Calculations on Zr2MnNi3 (P63/mmc, #194) with r²SCAN (remark: metallic, and in good metals electrons carry most of the heat) yield a Pugh's ductility index (B/G) of 2.17, a speed of sound (longitudinal) of 5.58 km/s, a transverse elastic wave velocity vt of 2.98 km/s, an average speed of sound of 3.33 km/s, a Debye temperature of 407 K and a theoretical minimum κL of 1.1 W m⁻¹ K⁻¹.